SevenNet-l3i5 (machine-learned potential) predicts that ordered MnSe$_{0.5}$Te$_{0.5}$ [No. 187] (-1.2% [0001] uniaxial strain) has an average volume per atom of 21.4 Å^3/atom.